First-principles data

compound	space group	theory	remark	electrons' distance to the next band at their edge [eV]	electrons' least distance to the next band, among the states near their edge [eV]
InAlF<sub>6</sub>	R-3	r2SCAN+rVV10	or more	5.00	5.00